Computed values

At the r2SCAN level, Sc₄SnCSb [#63] shows a 2p orbital population per C atom (occupied states) of 3.5, a mean energy of the filled carbon 2p states measured from the Fermi level of -3.17 eV, a 5s orbital population per Sb atom (occupied states) of 1.6, a mean energy of the filled antimony 5s states measured from the Fermi level of -10.16 eV, a 5p orbital population per Sb atom (occupied states) of 4.0 and a mean energy of the filled antimony 5p states measured from the Fermi level of -3.38 eV.

According to r2SCAN, TlRh(SO₄)₂ [#12] has a 6s orbital population per Tl atom (occupied states) of 2.0, a thallium 6s band centre (filled states only, valence band top at zero) of -2.82 eV, a 6p orbital population per Tl atom (occupied states) of 0.4, a thallium 6p band centre (filled states only, valence band top at zero) of -4.85 eV, a 4d orbital population per Rh atom (occupied states) of 7.3 and a rhodium 4d band centre (filled states only, valence band top at zero) of -2.19 eV.

At the r2SCAN level, LaNi₂AsP [#129] shows a 5d orbital population per La atom (occupied states) of 2.3, a 4f orbital population per La atom (occupied states) of 0.2, a mean energy of the filled lanthanum 4f states measured from the Fermi level of -2.09 eV, a 3d orbital population per Ni atom (occupied states) of 8.9, a mean energy of the filled nickel 3d states measured from the Fermi level of -2.13 eV and a 4s orbital population per As atom (occupied states) of 1.6.

At the r2SCAN level, La₂PdGe₃ [#44] shows a 5d orbital population per La atom (occupied states) of 2.0, a mean energy of the filled lanthanum 5d states measured from the Fermi level of -2.36 eV, a 4f orbital population per La atom (occupied states) of 0.2, a mean energy of the filled lanthanum 4f states measured from the Fermi level of -1.72 eV, a 4d orbital population per Pd atom (occupied states) of 9.3 and a mean energy of the filled palladium 4d states measured from the Fermi level of -3.50 eV.